{"compound": "CuAgSbO3", "space_group": "Pc", "method": "HSE06", "calculated smallest direct gap [eV]": 2.544}
{"compound": "Se2 Si1", "space_group": "P21/c", "method": "HSE06+D3", "calculated smallest direct gap [eV]": 3.451}
{"compound": "K2 O5 Ti2", "space_group": "C2/m", "method": "HSE06", "calculated smallest direct gap [eV]": 5.019, "median energy of the optical transitions [eV]": 9.268}
{"compound": "SrBiF5", "space_group": "Immm", "method": "r2SCAN", "calculated smallest direct gap [eV]": 4.516}
{"compound": "C3H3N7O3", "space_group": "P-1", "system": "+1.6% biaxial strain in the (100) plane", "method": "rVV10", "calculated smallest direct gap [eV]": 2.822}
{"compound": "S2 Si1", "space_group": "P6322", "method": "PBEsol0", "calculated smallest direct gap [eV]": 3.651}
{"compound": "C6H8B2O4", "space_group": "P-1", "method": "HSE06+D3(BJ)", "calculated smallest direct gap [eV]": 4.250}
{"compound": "Co1 H6 Na1 Pb1", "space_group": "F-43m", "method": "WC", "calculated smallest direct gap [eV]": 1.202}
{"compound": "Ba1 F2", "space_group": "P4/nmm", "method": "r²SCAN+D3(BJ)-ATM+SOC", "calculated smallest direct gap [eV]": 7.023, "observed": "Ba1 F2 (fluorite, Fm-3m): smallest direct gap = 11.0 eV (single crystal, Γ15-Γ1 interband transition, above exciton peak, reflection spectra)"}
{"compound": "chalcopyrite CuAlSe2", "system": "+3% biaxial strain in the (100) plane", "method": "HSE06", "calculated smallest direct gap [eV]": 2.186, "hole mass (harmonic mean over directions) [m_e]": 0.446, "energy relative to the unstrained cell [meV/atom]": 9.559, "mean in-plane stress, positive in tension [GPa]": 2.354, "observed": "unstrained CuAlSe2 (I-42d): band gap = 2.67 eV (direct)"}
{"compound": "fcc Ar", "method": "HSE06+D3", "calculated smallest direct gap [eV]": 10.18, "observed": "band gap = 14.2 eV (fcc)"}
{"compound": "Sr3Al3Si2SbO14", "space_group": "P321", "system": "+1.5% biaxial strain in the (0001) plane, other dimensions held", "method": "rSCAN", "calculated smallest direct gap [eV]": 4.713}